Within r²SCAN+rVV10, C49 Si2Ti (Cmcm, orthorhombic) is found to have a modulus of rigidity (G) of 118 GPa and a modulus of elasticity of 275 GPa. Measurements on Si2Ti (C49, Cmcm) find a Young's modulus of 142 GPa (film, wafer curvature). Measurements on Si2Ti (Fddd) find a shear modulus of 115 GPa.

Within DFT-r2SCAN, Nd2Zn6Ge3 (P-62m) is found to have a modulus of rigidity (G) of 58 GPa and a modulus of elasticity of 142 GPa.

Cs2PaUO6 (Fm-3m) was studied in DFT-r2SCAN, where its modulus of rigidity (G) equals 75 GPa and its modulus of elasticity equals 191 GPa.

O5PdZn4 (P42/mmc, tetragonal) was studied in DFT-r2SCAN, where its modulus of rigidity (G) equals 37 GPa and its modulus of elasticity equals 103 GPa.

LaCuO2 (Pnma) was studied in DFT-r2SCAN, where its modulus of rigidity (G) equals 33 GPa and its modulus of elasticity equals 88 GPa.

Within r²SCAN+U, Ni4O7Si (P63, hexagonal) is found to have a modulus of rigidity (G) of 84 GPa and a modulus of elasticity of 215 GPa.

AlAu2In3Li4Mg4Pt2 (Cmm2, orthorhombic) was studied in DFT-r2SCAN, where its modulus of rigidity (G) equals 40 GPa and its modulus of elasticity equals 103 GPa.

La2Te5 (Cmcm) was studied in r²SCAN+rVV10, where its modulus of rigidity (G) equals 26 GPa and its modulus of elasticity equals 65 GPa.

Within DFT-r2SCAN, B4MoRe3 (P3m1, trigonal) is found to have a modulus of rigidity (G) of 126 GPa and a modulus of elasticity of 334 GPa.

Within r²SCAN+rVV10, AgCs2Se4V (Ibam, orthorhombic) is found to have a modulus of rigidity (G) of 10 GPa and a modulus of elasticity of 25 GPa.

Within r²SCAN+U, CaFe2Na3O12P3 (R-3c, rhombohedral) is found to have a modulus of rigidity (G) of 29 GPa and a modulus of elasticity of 80 GPa.

Within r²SCAN+U, Cu4O8Ti3 (R-3m, rhombohedral) is found to have a modulus of rigidity (G) of 50 GPa and a modulus of elasticity of 134 GPa.